Relaxed structures from a DFT study of N on O's site near the interface of Al2SiO5 on GaN(0001)

They can include metastable forms and reference structures, such as a clean host or a free molecule. Learned potentials proposed many of the starting structures, and made any amorphous part.

A periodic cell (Al30Ga75H4N76O75Si15, charge +3, net moment 2 μB), relaxed in r2SCAN:
275
Lattice="11.4785 0 0 -0.4415 11.47 0 0.5053 -0.5656 23.5528" pbc="T T T"
N 3.595 0.929 0.038
N 0.995 10.142 0.039
N 0.479 1.67 0.069
N 2.71 3.968 0.087
N 8.083 5.556 0.088
N 10.283 7.85 0.06
N 7.244 8.619 0.058
N 9.386 10.879 0.086
Ga 8.461 0.721 0.511
Ga 5.391 1.501 0.499
Ga 7.576 3.743 0.57
Ga 4.523 4.518 0.574
Ga 1.426 5.296 0.629
Ga 9.884 6.012 0.614
Ga 6.709 6.835 0.631
Ga 3.649 7.534 0.553
Ga 0.586 8.336 0.649
Ga 5.853 9.841 0.574
Ga 2.815 10.561 0.594
Ga 2.254 2.199 0.691
Ga 10.701 3.005 0.67
Ga 8.948 9.087 0.728
Ga -0.325 11.385 0.722
N 8.48 0.689 2.499
N 5.406 1.449 2.493
N 7.607 3.743 2.543
N 3.627 7.559 2.549
N 5.855 9.881 2.543
N 2.301 2.196 2.622
N 10.701 2.98 2.62
N 4.525 4.497 2.56
N 1.436 5.294 2.589
N 9.838 6.039 2.583
N 6.737 6.812 2.596
N 0.572 8.332 2.592
N 2.764 10.618 2.563
N -0.337 11.383 2.646
N 8.958 9.103 2.651
Ga 6.726 0.185 3.167
Ga 3.648 0.926 3.187
Ga 8.921 2.466 3.18
Ga 5.842 3.229 3.17
Ga 2.762 3.999 3.187
Ga 11.155 4.77 3.221
Ga 8.06 5.53 3.185
Ga 4.96 6.289 3.167
Ga 1.892 7.061 3.231
Ga 10.285 7.818 3.229
Ga 7.168 8.596 3.205
Ga 4.087 9.341 3.174
Ga 1.01 10.116 3.229
Ga 9.362 10.9 3.228
Ga 0.543 1.701 3.258
N 6.737 0.172 5.143
N 4.964 6.291 5.142
N 3.631 0.93 5.16
N 0.555 1.697 5.221
N 8.936 2.462 5.16
N 5.848 3.226 5.162
N 2.759 3.989 5.162
N 11.159 4.758 5.184
N 8.066 5.524 5.166
N 1.882 7.059 5.191
N 10.279 7.831 5.189
N 7.172 8.591 5.172
N 4.082 9.35 5.154
N 0.994 10.122 5.188
N 9.376 10.894 5.189
Ga 5.394 1.425 5.743
Ga 11.585 -0.09 5.83
Ga 8.493 0.685 5.794
Ga 2.328 2.217 5.816
Ga 10.704 2.976 5.788
Ga 7.622 3.74 5.756
Ga 4.515 4.52 5.754
Ga 1.452 5.267 5.795
Ga 9.839 6.043 5.774
Ga 6.723 6.801 5.76
Ga 3.658 7.566 5.788
Ga 0.569 8.344 5.811
Ga 8.938 9.102 5.79
Ga 5.841 9.857 5.781
Ga 2.758 10.615 5.802
N 5.377 1.413 7.71
N 4.526 4.517 7.744
N 9.855 6.046 7.743
N 6.727 6.791 7.734
N 11.574 -0.093 7.818
N 8.499 0.685 7.776
N 2.327 2.224 7.817
N 10.704 2.972 7.767
N 7.621 3.737 7.788
N 1.463 5.261 7.763
N 3.668 7.55 7.753
N 0.584 8.361 7.776
N 8.941 9.1 7.764
N 5.839 9.853 7.757
N 2.746 10.609 7.783
Ga 5.817 3.199 8.177
Ga 6.72 0.175 8.336
Ga 11.175 4.757 8.342
Ga 8.08 5.563 8.293
Ga 10.297 7.847 8.348
Ga 3.628 0.906 8.402
Ga 0.547 1.695 8.395
Ga 8.957 2.453 8.363
Ga 2.792 4.018 8.438
Ga 4.978 6.282 8.409
Ga 1.898 7.057 8.356
Ga 7.173 8.57 8.355
Ga 4.07 9.329 8.392
Ga 9.359 10.867 8.435
Ga 0.994 10.134 8.464
N 5.699 2.919 10.186
N 6.716 0.167 10.281
N 11.175 4.751 10.314
N 8.16 5.637 10.286
N 1.897 7.056 10.296
N 10.343 7.871 10.305
N 7.175 8.542 10.315
N 3.568 0.864 10.391
N 0.534 1.694 10.373
N 8.98 2.465 10.425
N 2.804 4.053 10.446
N 4.992 6.337 10.383
N 4.059 9.331 10.37
N 9.302 10.874 10.44
N 0.962 10.166 10.515
Ga 7.902 3.901 10.822
Ga 9.94 6.115 10.832
Ga 2.31 2.234 10.916
Ga 1.425 5.314 10.949
Ga 5.859 9.815 10.851
Ga 8.407 0.68 11.027
Ga 5.305 1.163 11.034
Ga 10.774 2.997 10.993
Ga 6.754 6.793 10.978
Ga 3.622 7.583 11.025
Ga 0.614 8.327 10.951
Ga 8.928 9.032 11.02
Ga 11.487 -0.056 11.061
N 6.012 3.779 11.078
Ga 2.763 10.559 11.145
Ga 4.267 4.913 11.442
H 8.938 8.597 12.492
O 6.038 10.296 12.582
O 9.921 5.797 12.706
O 3.591 6.73 12.704
O 5.29 1.626 12.841
O 2.17 2.116 12.773
O 6.966 6.355 12.819
O 1.108 8.108 12.753
O 11.044 0.391 12.922
O 8.215 0.994 12.908
O 11.044 3.15 12.907
O 1.216 5.378 12.864
O 3.345 10.365 12.898
O 4.13 4.078 13.101
Al 11.182 4.805 13.512
Al 0.575 1.779 13.552
Al 3.748 2.245 13.68
Al 8.488 5.961 13.679
Al 6.706 1.266 13.85
Al 2.18 6.575 13.779
Al 9.507 0.215 13.918
Si 6.465 9.973 14.057
O 8.129 10.082 14.063
Si 0.611 8.748 14.166
O 10.531 8.824 14.343
O 1.348 10.146 14.429
Si 2.869 10.754 14.384
Al 6.344 7.012 14.464
O 3.371 0.849 14.638
Si 4.265 4.701 14.625
O 5.851 8.636 14.659
O 8.739 4.611 14.754
O 8.131 7.263 14.806
O 6.422 -0.192 14.962
O 6.943 2.508 14.983
O 5.527 5.589 14.956
Al 8.963 8.799 15.002
O 1.18 7.474 15.072
O 0.735 1.737 15.223
O 2.94 5.509 15.165
O 4.025 3.196 15.265
O 11.186 5.228 15.27
O 9.61 0.822 15.484
O 3.599 10.281 15.84
Si 9.722 4.757 15.998
Si 6.622 2.497 16.541
Al 0.114 6.721 16.459
O 8.85 9.545 16.491
Al 1.062 0.831 16.602
Al 5.605 -0.328 16.659
O 5.282 1.524 16.811
O 10.069 3.357 16.769
O 0.768 10.578 16.833
Al 3.572 2.433 16.899
O 9.652 6.106 16.927
O 1.795 3.506 17.015
Al 9.467 1.455 17.057
Al 2.779 5.066 17.078
O 6.569 3.944 17.187
O 2.676 0.969 17.347
O 11.14 8.161 17.321
O 7.712 1.629 17.445
Al 2.654 10.632 17.408
O 1.447 6.186 17.479
O 6.695 6.808 17.633
Al 11.691 3.252 17.674
O 3.87 6.615 17.718
O 6.528 10.206 17.656
O 11.303 1.411 17.872
O 4.008 3.908 17.854
Si 0.356 9.434 17.93
Si 8.155 9.823 17.872
Al 8.393 6.745 18.233
O 1.991 9.065 18.192
O 4.209 10.83 18.209
O 9.283 -0.152 18.355
Si 5.335 6.932 18.492
Al 2.403 7.351 18.498
Al 5.6 4.118 18.631
O 8.378 8.485 18.762
O 11.265 4.159 19.075
O 11.172 10.205 19.145
O 5.006 8.349 19.204
Al 5.446 10.101 19.215
Al 10.742 0.198 19.285
O 9.162 2.556 19.277
O 8.781 5.319 19.26
Al 7.557 1.714 19.354
O 5.451 5.642 19.537
O 6.231 2.822 19.622
Si 9.729 4.088 19.621
O 7.044 0.076 19.939
O 2.053 6.974 20.092
O 10.684 0.929 20.928
O 5.34 10.029 21.087
O 10.113 3.771 21.238
O 1.718 -0.38 21.278
O 7.708 1.973 21.303
O 1.424 2.577 21.303
O 2.328 4.737 21.32
O 9.374 7.338 21.282
O 8.038 9.883 21.326
O 4.63 2.636 21.401
O 6.354 7.531 21.355
O 0.235 8.639 21.443
O 2.935 9.051 21.371
Si 6.264 2.94 21.503
O 6.716 4.485 21.489
Al 5.702 5.895 21.513
O 0.215 5.996 21.455
Si 2.458 6.358 21.516
O 4.079 6.689 21.493
Si 6.742 10.813 21.477
Al 9.453 2.13 21.613
Al 0.454 4.234 21.586
Al 4.613 8.456 21.577
Al 7.93 8.169 21.713
Al 0.848 1 21.767
Al 3.063 3.214 21.788
Si 10.86 7.312 21.846
Si 1.515 9.59 21.812
H 4.054 0.362 22.569
H 8.546 5 22.619
H 9.9 10.235 22.62
N 7.181 -0.335 23.257
N 6.336 2.691 23.409
N 2.325 6.525 23.373
N 9.472 1.937 23.478
N 11.693 4.166 23.523
N 5.49 5.723 23.535
N 4.633 8.742 23.519

A periodic cell (Al30Ga75H4N76O75Si15, charge +2, net moment 1 μB), relaxed in r2SCAN:
275
Lattice="11.4785 0 0 -0.4415 11.47 0 0.5053 -0.5656 23.5528" pbc="T T T"
N 3.597 0.927 0.035
N 0.999 10.14 0.038
N 0.482 1.668 0.065
N 2.712 3.966 0.084
N 8.087 5.556 0.082
N 10.286 7.849 0.057
N 7.247 8.62 0.051
N 9.39 10.877 0.082
Ga 8.463 0.72 0.51
Ga 5.394 1.501 0.5
Ga 7.579 3.743 0.568
Ga 4.526 4.518 0.574
Ga 1.429 5.293 0.631
Ga 9.887 6.011 0.614
Ga 6.712 6.835 0.628
Ga 3.654 7.534 0.553
Ga 5.856 9.84 0.574
Ga 2.82 10.559 0.596
Ga 2.257 2.197 0.692
Ga 10.704 3.003 0.668
Ga 0.589 8.334 0.65
Ga 8.95 9.085 0.727
Ga -0.322 11.383 0.722
N 8.485 0.684 2.492
N 5.412 1.445 2.487
N 7.613 3.74 2.534
N 3.632 7.556 2.545
N 5.861 9.877 2.54
N 2.307 2.192 2.62
N 10.707 2.977 2.612
N 4.529 4.495 2.554
N 1.443 5.291 2.587
N 9.844 6.036 2.578
N 6.741 6.809 2.589
N 0.577 8.328 2.589
N 8.963 9.098 2.647
N 2.77 10.615 2.561
N -0.331 11.378 2.643
Ga 6.73 0.182 3.171
Ga 3.657 0.922 3.193
Ga 8.927 2.462 3.178
Ga 5.848 3.226 3.17
Ga 2.769 3.996 3.193
Ga 11.161 4.765 3.222
Ga 8.065 5.527 3.185
Ga 4.965 6.284 3.172
Ga 1.898 7.058 3.234
Ga 10.291 7.814 3.232
Ga 7.173 8.591 3.208
Ga 4.093 9.337 3.179
Ga 1.016 10.111 3.234
Ga 9.366 10.895 3.23
Ga 0.548 1.697 3.259
N 6.744 0.167 5.141
N 8.947 2.453 5.145
N 5.856 3.222 5.145
N 4.969 6.283 5.14
N 3.645 0.924 5.159
N 0.561 1.689 5.214
N 2.769 3.985 5.163
N 11.168 4.752 5.179
N 8.073 5.52 5.154
N 1.889 7.053 5.189
N 10.289 7.824 5.188
N 7.177 8.582 5.169
N 4.089 9.342 5.151
N 1.003 10.114 5.188
N 9.383 10.885 5.185
Ga 11.593 -0.098 5.832
Ga 8.501 0.681 5.797
Ga 5.409 1.431 5.76
Ga 2.335 2.208 5.814
Ga 10.709 2.969 5.791
Ga 7.629 3.732 5.758
Ga 4.531 4.509 5.771
Ga 1.459 5.263 5.801
Ga 9.844 6.034 5.777
Ga 6.728 6.79 5.768
Ga 3.664 7.558 5.795
Ga 0.578 8.336 5.822
Ga 8.944 9.093 5.794
Ga 5.848 9.851 5.787
Ga 2.77 10.61 5.809
N 5.399 1.419 7.716
N 7.641 3.724 7.737
N 9.864 6.034 7.736
N 6.727 6.775 7.735
N 11.583 -0.105 7.811
N 8.512 0.676 7.769
N 2.333 2.209 7.802
N 10.716 2.964 7.761
N 4.538 4.508 7.75
N 1.472 5.259 7.764
N 3.67 7.545 7.753
N 0.593 8.35 7.785
N 8.947 9.086 7.761
N 5.847 9.84 7.754
N 2.759 10.603 7.783
Ga 6.733 0.165 8.34
Ga 5.841 3.206 8.266
Ga 11.185 4.748 8.348
Ga 8.084 5.532 8.293
Ga 3.65 0.905 8.397
Ga 0.553 1.685 8.391
Ga 8.962 2.45 8.376
Ga 2.799 4.002 8.422
Ga 4.971 6.276 8.425
Ga 1.911 7.05 8.384
Ga 10.301 7.829 8.354
Ga 7.179 8.553 8.361
Ga 4.078 9.317 8.409
Ga 9.366 10.855 8.434
Ga 1.007 10.127 8.47
N 6.033 2.925 10.176
N 6.733 0.125 10.277
N 11.198 4.743 10.32
N 8.141 5.552 10.259
N 1.914 7.051 10.327
N 10.338 7.834 10.304
N 7.177 8.505 10.316
N 3.615 0.877 10.376
N 0.546 1.676 10.364
N 9.035 2.432 10.42
N 2.799 4.014 10.418
N 4.961 6.317 10.405
N 4.065 9.31 10.375
N 9.314 10.846 10.431
N 0.98 10.16 10.51
Ga 7.813 3.78 10.803
Ga 9.906 6.066 10.819
Ga 2.319 2.199 10.9
Ga 5.863 9.796 10.851
Ga 8.421 0.669 11.003
Ga 5.373 1.266 10.955
Ga 10.787 2.989 10.99
Ga 1.449 5.305 10.961
Ga 6.754 6.734 10.952
Ga 0.607 8.319 10.955
Ga 8.929 9.006 11.016
Ga 11.493 -0.07 11.052
Ga 3.634 7.572 11.108
Ga 2.799 10.573 11.133
N 5.998 3.792 11.274
Ga 4.343 4.751 11.338
H 8.968 8.627 12.502
O 6.009 10.251 12.59
O 9.913 5.803 12.708
O 5.269 1.65 12.815
O 2.163 2.085 12.758
O 6.958 6.386 12.8
O 1.028 8.144 12.767
O 11.026 0.4 12.912
O 8.194 0.983 12.894
O 11.069 3.174 12.907
O 1.242 5.428 12.876
O 3.609 6.988 12.869
O 3.328 10.407 12.9
O 3.992 4.143 13.092
Al 0.566 1.781 13.541
Al 11.201 4.836 13.498
Al 3.736 2.272 13.661
Al 8.462 5.949 13.664
Al 6.68 1.28 13.822
Al 2.178 6.648 13.812
Al 9.488 0.213 13.904
Si 6.442 9.978 14.068
O 8.104 10.092 14.072
Si 0.577 8.798 14.18
Al 6.304 7.029 14.414
O 10.506 8.889 14.398
O 1.33 10.193 14.432
Si 2.857 10.79 14.38
Si 4.221 4.738 14.605
O 3.382 0.884 14.656
O 5.858 8.654 14.721
O 8.715 4.615 14.759
O 8.108 7.256 14.792
O 5.506 5.599 14.926
O 6.396 -0.174 14.954
O 6.938 2.504 14.976
Al 8.92 8.797 15
O 1.15 7.527 15.098
O 0.726 1.735 15.216
O 2.915 5.541 15.198
O 4.022 3.226 15.251
O 11.174 5.25 15.264
O 9.606 0.818 15.473
O 3.578 10.299 15.84
Si 9.711 4.772 15.985
Si 6.607 2.504 16.528
Al 0.096 6.743 16.466
O 8.818 9.525 16.5
Al 5.584 -0.32 16.648
Al 1.045 0.825 16.59
O 5.268 1.533 16.81
O 10.058 3.368 16.757
O 0.75 10.574 16.844
Al 3.555 2.439 16.868
O 9.642 6.116 16.926
Al 9.455 1.467 17.035
O 1.781 3.515 16.996
Al 2.765 5.076 17.071
O 6.553 3.948 17.183
O 2.657 0.976 17.341
O 7.704 1.64 17.438
O 11.122 8.158 17.376
Al 2.638 10.639 17.407
O 1.431 6.195 17.484
Al 11.68 3.258 17.652
O 3.859 6.623 17.732
O 6.685 6.808 17.658
O 6.509 10.214 17.661
O 11.285 1.416 17.859
O 3.987 3.907 17.85
Si 8.134 9.823 17.879
Si 0.345 9.44 17.954
Al 8.387 6.753 18.235
O 1.982 9.074 18.208
O 4.193 10.836 18.209
O 9.268 -0.151 18.353
Si 5.322 6.933 18.506
Al 2.387 7.354 18.502
Al 5.58 4.115 18.623
O 8.358 8.492 18.781
O 11.263 4.154 19.065
O 4.996 8.353 19.223
Al 5.432 10.109 19.213
O 11.167 10.226 19.163
Al 10.726 0.214 19.275
Al 7.551 1.719 19.343
O 9.155 2.561 19.276
O 8.785 5.327 19.263
O 5.433 5.634 19.544
O 6.227 2.828 19.619
Si 9.73 4.091 19.616
O 7.035 0.084 19.937
O 2.05 6.975 20.1
O 10.682 0.936 20.923
O 5.338 10.036 21.088
O 10.115 3.771 21.234
O 1.723 -0.38 21.281
O 7.706 1.974 21.299
O 1.424 2.577 21.3
O 2.329 4.738 21.32
O 9.377 7.348 21.278
O 6.358 7.529 21.349
O 8.036 9.891 21.322
O 4.63 2.637 21.398
O 11.681 5.991 21.448
O 0.24 8.637 21.442
O 2.938 9.053 21.369
Si 6.265 2.941 21.499
O 6.721 4.485 21.488
Al 5.705 5.893 21.511
Si 2.466 6.357 21.519
O 4.083 6.691 21.495
Si 6.74 10.821 21.475
Al 9.45 2.133 21.608
Al 0.453 4.234 21.586
Al 4.617 8.457 21.567
Al 7.931 8.176 21.706
Al 0.847 0.999 21.763
Al 3.062 3.213 21.787
Si 10.861 7.312 21.844
Si 1.519 9.589 21.813
H 4.055 0.359 22.567
H 8.55 5 22.614
H 9.903 10.234 22.616
N 7.182 -0.333 23.254
N 6.337 2.691 23.405
N 2.326 6.524 23.371
N 9.474 1.936 23.472
N 11.696 4.165 23.519
N 5.493 5.722 23.53
N 4.637 8.741 23.514

A periodic cell (Al30Ga75H4N76O75Si15, charge +3), relaxed in r2SCAN:
275
Lattice="11.4785 0 0 -0.4415 11.47 0 0.5053 -0.5656 23.5528" pbc="T T T"
N 3.601 0.924 0.038
N 1.002 10.137 0.039
N 0.486 1.666 0.066
N 2.716 3.964 0.086
N 8.091 5.554 0.088
N 10.29 7.847 0.058
N 7.251 8.618 0.057
N 9.394 10.875 0.083
Ga 8.468 0.716 0.508
Ga 5.397 1.498 0.499
Ga 7.583 3.741 0.57
Ga 4.53 4.515 0.573
Ga 1.433 5.29 0.629
Ga 9.893 6.01 0.61
Ga 6.716 6.834 0.63
Ga 3.657 7.531 0.554
Ga 0.593 8.332 0.648
Ga 5.859 9.838 0.572
Ga 2.822 10.555 0.593
Ga 2.26 2.195 0.689
Ga 10.71 3.001 0.667
Ga 8.955 9.083 0.726
Ga -0.318 11.381 0.72
N 8.49 0.682 2.494
N 5.415 1.443 2.493
N 7.619 3.739 2.542
N 5.863 9.874 2.542
N 2.31 2.191 2.621
N 10.714 2.975 2.615
N 4.535 4.491 2.56
N 1.45 5.288 2.59
N 9.851 6.035 2.58
N 6.745 6.808 2.595
N 3.638 7.552 2.551
N 0.583 8.325 2.591
N 8.967 9.098 2.65
N 2.773 10.609 2.562
N -0.328 11.377 2.644
Ga 6.736 0.178 3.162
Ga 3.655 0.917 3.183
Ga 8.934 2.459 3.171
Ga 5.854 3.223 3.166
Ga 2.775 3.992 3.19
Ga 11.168 4.764 3.217
Ga 8.073 5.529 3.178
Ga 4.97 6.28 3.17
Ga 1.903 7.055 3.233
Ga 10.296 7.815 3.226
Ga 7.177 8.592 3.204
Ga 4.096 9.333 3.176
Ga 1.019 10.108 3.229
Ga 9.371 10.894 3.227
Ga 0.553 1.694 3.256
N 6.75 0.161 5.136
N 8.956 2.452 5.148
N 4.976 6.275 5.15
N 3.638 0.916 5.153
N 0.567 1.688 5.217
N 5.869 3.215 5.158
N 2.779 3.979 5.17
N 11.179 4.752 5.18
N 8.084 5.528 5.157
N 1.897 7.05 5.195
N 10.294 7.83 5.187
N 7.181 8.585 5.172
N 4.093 9.336 5.157
N 1.003 10.113 5.188
N 9.385 10.888 5.188
Ga 5.402 1.411 5.725
Ga 7.651 3.741 5.732
Ga 11.595 -0.099 5.829
Ga 8.502 0.681 5.79
Ga 2.338 2.204 5.814
Ga 10.72 2.97 5.784
Ga 4.538 4.501 5.763
Ga 1.47 5.259 5.801
Ga 9.861 6.04 5.764
Ga 6.734 6.796 5.758
Ga 3.671 7.551 5.797
Ga 0.584 8.335 5.815
Ga 8.948 9.096 5.79
Ga 5.85 9.85 5.784
Ga 2.768 10.602 5.803
N 5.377 1.391 7.684
N 7.676 3.751 7.745
N 9.889 6.048 7.728
N 6.733 6.789 7.734
N 11.577 -0.103 7.817
N 8.501 0.688 7.774
N 2.333 2.206 7.812
N 10.725 2.97 7.761
N 4.572 4.471 7.775
N 1.493 5.247 7.77
N 3.688 7.524 7.767
N 0.603 8.348 7.782
N 8.946 9.096 7.766
N 5.843 9.848 7.763
N 2.754 10.589 7.784
Ga 5.907 3.15 8.139
Ga 6.72 0.173 8.33
Ga 11.198 4.754 8.343
Ga 8.111 5.578 8.264
Ga 10.31 7.847 8.347
Ga 3.631 0.89 8.393
Ga 0.551 1.686 8.393
Ga 8.979 2.457 8.356
Ga 2.816 3.99 8.441
Ga 4.996 6.252 8.425
Ga 1.916 7.044 8.376
Ga 7.176 8.569 8.357
Ga 4.075 9.308 8.403
Ga 9.358 10.867 8.435
Ga 0.998 10.125 8.467
N 5.731 2.902 10.115
N 8.183 5.686 10.241
N 6.673 0.225 10.28
N 11.189 4.758 10.317
N 1.913 7.046 10.32
N 10.343 7.883 10.302
N 7.155 8.564 10.32
N 3.514 0.821 10.38
N 0.506 1.691 10.37
N 8.967 2.499 10.411
N 2.8 4.017 10.447
N 5.004 6.27 10.421
N 4.056 9.298 10.382
N 9.271 10.89 10.439
N 0.941 10.157 10.514
Ga 7.882 3.956 10.761
Ga 9.953 6.125 10.828
Ga 2.28 2.204 10.915
Ga 5.838 9.84 10.855
Ga 8.382 0.721 11.021
Ga 5.217 1.172 11.029
Ga 10.759 3.009 10.993
N 6.002 3.725 11.036
Ga 1.442 5.303 10.966
Ga 6.766 6.801 10.972
Ga 0.612 8.319 10.957
Ga 8.92 9.043 11.017
Ga 11.465 -0.058 11.06
Ga 3.635 7.548 11.087
Ga 2.741 10.522 11.149
Ga 4.309 4.777 11.421
H 8.932 8.603 12.488
O 6.021 10.358 12.575
O 9.921 5.806 12.706
O 5.258 1.671 12.825
O 2.152 2.103 12.773
O 6.966 6.337 12.8
O 3.61 6.864 12.813
O 1.069 8.126 12.762
O 11.02 0.402 12.918
O 8.195 1.021 12.903
O 11.045 3.169 12.906
O 1.235 5.402 12.88
O 3.335 10.381 12.901
O 4.053 4.106 13.126
Al 11.192 4.825 13.512
Al 0.554 1.784 13.553
Al 3.716 2.267 13.696
Al 8.482 5.96 13.678
Al 6.674 1.276 13.835
Al 2.18 6.613 13.812
Al 9.483 0.23 13.912
Si 6.443 9.993 14.046
O 8.106 10.098 14.053
Si 0.586 8.772 14.174
Al 6.315 7.016 14.421
O 10.508 8.855 14.356
O 1.331 10.17 14.426
Si 2.857 10.765 14.387
O 3.375 0.859 14.647
Si 4.238 4.722 14.644
O 5.834 8.645 14.618
O 8.73 4.616 14.757
O 8.105 7.271 14.787
O 5.517 5.594 14.948
O 6.398 -0.18 14.96
O 6.912 2.512 14.976
Al 8.932 8.808 14.993
O 1.157 7.504 15.089
O 0.731 1.741 15.223
O 2.924 5.531 15.202
O 4.008 3.212 15.281
O 11.18 5.242 15.272
O 9.6 0.834 15.479
O 3.582 10.285 15.844
Si 9.716 4.767 15.996
Si 6.603 2.503 16.536
Al 0.099 6.736 16.471
O 8.818 9.548 16.484
Al 1.048 0.83 16.601
Al 5.587 -0.32 16.662
O 5.266 1.53 16.819
O 10.063 3.367 16.767
O 0.754 10.577 16.837
Al 3.554 2.442 16.911
O 9.642 6.116 16.925
O 1.786 3.512 17.022
Al 9.455 1.468 17.052
Al 2.766 5.075 17.098
O 6.551 3.949 17.184
O 11.12 8.167 17.345
O 2.66 0.972 17.351
O 7.7 1.637 17.437
Al 2.64 10.635 17.414
O 1.432 6.197 17.492
O 6.685 6.813 17.649
Al 11.682 3.255 17.674
O 3.86 6.621 17.737
O 6.51 10.212 17.658
O 11.29 1.416 17.868
O 3.993 3.912 17.873
Si 0.342 9.441 17.943
Si 8.138 9.828 17.871
Al 8.385 6.752 18.237
O 1.977 9.072 18.206
O 4.194 10.833 18.214
O 9.27 -0.146 18.35
Si 5.326 6.935 18.507
Al 2.391 7.359 18.511
Al 5.593 4.12 18.635
O 8.368 8.494 18.764
O 11.262 4.159 19.079
O 4.998 8.353 19.223
Al 5.435 10.108 19.22
O 11.162 10.219 19.155
Al 10.727 0.209 19.282
Al 7.554 1.715 19.347
O 9.158 2.558 19.267
O 8.779 5.323 19.261
O 5.447 5.641 19.547
O 6.232 2.826 19.624
Si 9.724 4.089 19.622
O 7.038 0.079 19.937
O 2.053 6.974 20.106
O 10.683 0.933 20.928
O 5.341 10.035 21.093
O 10.108 3.767 21.238
O 1.723 -0.383 21.278
O 7.711 1.969 21.301
O 1.427 2.575 21.3
O 2.332 4.735 21.321
O 9.378 7.345 21.278
O 8.041 9.889 21.324
O 4.635 2.633 21.402
O 6.361 7.531 21.354
O 0.242 8.636 21.442
O 2.942 9.052 21.371
Si 6.269 2.939 21.502
O 6.725 4.483 21.492
Al 5.711 5.893 21.514
O 11.682 5.988 21.451
Si 2.471 6.354 21.523
O 4.087 6.687 21.498
Si 6.744 10.818 21.477
Al 9.453 2.127 21.617
Al 0.454 4.231 21.581
Al 4.62 8.454 21.571
Al 7.934 8.174 21.711
Al 0.851 0.997 21.763
Al 3.066 3.211 21.787
Si 10.863 7.31 21.843
Si 1.521 9.587 21.811
H 4.06 0.358 22.569
H 8.551 4.997 22.62
H 9.908 10.231 22.617
N 7.187 -0.337 23.258
N 6.342 2.688 23.41
N 2.331 6.52 23.375
N 9.477 1.933 23.48
N 11.7 4.162 23.52
N 5.497 5.72 23.537
N 4.639 8.737 23.518
